{"formula": "Se3 Si1 Yb4", "sg": "Pmmm", "xc": "r²SCAN", "remark": "doubtful: the average over energy may be far from the value at the Fermi level itself, and can even change the other way", "density of states within about 0.4 eV of the Fermi level [states/eV per atom]": 6.449}
{"formula": "Au1 Li1 O4 Sr2", "sg": "P4/mmm", "xc": "SevenNet-l3i5 (machine-learned potential)", "remark": "without LO-TO splitting", "highest zone-center phonon frequency [cm-1]": 571}
{"formula": "Ga5 N4 P1", "sg": "I-4m2", "xc": "GGA-PBEsol", "volume [Å³/atom]": 12.8}
{"formula": "Cl6 Mg2 Pb1", "sg": "P-31m", "case": "(0001)-plane biaxial strain: +3%", "xc": "r²SCAN", "mean electron effective mass [m_e]": 0.89}
{"formula": "Ba2 Ca1 Se3", "sg": "P-3m1", "xc": "HSE", "theoretical smallest direct gap [eV]": 3.243, "hole mass (harmonic mean over directions) [m_e]": 0.501}
{"formula": "C3H5Br5NNb", "sg": "Pna21", "xc": "r2SCAN+rVV10", "remark": "doubtful", "hole mass (harmonic mean over directions) [m_e]": 4.438}
{"formula": "Co5 Ni1 Ru2", "sg": "I4/mmm", "xc": "BEEF-vdW", "remark": "doubtful", "volume [Å³/atom]": 11.9}
{"formula": "O7 Sr1 Ti3", "sg": "P2_1/m", "xc": "GW (G0W0@HSE06)", "theoretical smallest direct gap [eV]": 5.119}
{"formula": "γ-Ge3N4", "sg": "Fd-3m", "xc": "AK13", "mean electron effective mass [m_e]": 0.22}
{"formula": "Cr5 Mo6 Nb1", "sg": "Immm", "xc": "GGA-PBEsol", "volume [Å³/atom]": 13.8}
{"formula": "In1 N4 Sc2 Y1", "sg": "Pmmm", "xc": "GGA-PBEsol", "theoretical band gap [eV]": 0.61}
{"formula": "LaIr2In2", "sg": "I4/mmm", "xc": "SCAN", "remark": "doubtful: it includes the strain energy of another functional's geometry", "formation energy [eV/atom]": -0.36}
{"formula": "Ba2 O9 Sn1 Sr1 Zr2", "sg": "P-3m1", "xc": "SevenNet-0 (machine-learned potential)", "bulk modulus [GPa]": 149}
{"formula": "Cu1 In1 Li2", "sg": "F-43m", "xc": "WC", "density of states within about 0.2 eV of the Fermi level [states/eV per atom]": 0.324, "mean Fermi velocity [10⁵ m/s]": 9.938}
{"formula": "Co1 Fe5 Ni2 Pd2", "sg": "P4/mmm", "xc": "r²SCAN", "volume [Å³/atom]": 12.3}
{"formula": "La8 S3 Sb2 Se1 Y2", "sg": "C2/m", "xc": "r2SCAN+SOC", "density of states within about 0.4 eV of the Fermi level [states/eV per atom]": 0.952}
{"formula": "Br4 I2 K2 Ti1", "sg": "C2/m", "case": "at 1.5 gigapascals", "xc": "GGA-PBEsol", "hole mass (harmonic mean over directions) [m_e]": 0.748, "median energy of the optical transitions [eV]": 3.280}
{"formula": "Cr1 Os3", "sg": "Pmmn", "xc": "GGA-PBEsol", "density of states within about 0.2 eV of the Fermi level [states/eV per atom]": 0.793, "shear modulus (Hill average) [GPa]": 232.0, "Young's modulus (Hill average) [GPa]": 581.1, "Poisson's ratio (Hill average)": 0.252, "longitudinal speed of sound in a polycrystal [km/s]": 6.003, "transverse speed of sound in a polycrystal [km/s]": 3.455}
{"formula": "Cd3 Se3 Te2 Zn2", "sg": "Cm", "case": "-0.75% strain applied along the [100] axis", "xc": "evGW0@r2SCAN", "theoretical band gap [eV]": 1.59}
{"formula": "Nb2Co4AlGa", "sg": "P4/mmm", "case": "P4/mmm order with 100% unlike pairs", "xc": "r²SCAN", "lattice constant a [Å]": 4.192, "lattice constant c [Å]": 5.920, "density [g/cm³]": 8.273, "mean distance to the nearest neighbour [Å]": 2.563}
{"formula": "As2 Cr1", "sg": "Pnn2", "case": "at 5 gigapascals", "xc": "r²SCAN", "largest spin moment on one atom [μB]": 2.681}
{"formula": "Hf2 Si4 Ta3", "sg": "P2_1/c", "xc": "HSE", "remark": "doubtful: it includes the strain energy of another functional's geometry", "formation energy [eV/atom]": -0.86}
{"formula": "S7 Sn3 Te1 Zr1", "sg": "P3m1", "case": "+0.8% strain applied along the [1-100] axis", "xc": "rev-vdW-DF2", "volume [Å³/atom]": 24.1}
{"formula": "Co4 Ge4 Ta1 V3", "sg": "P-1", "xc": "MACE-MPA-0 (machine-learned potential)", "volume [Å³/atom]": 13.3}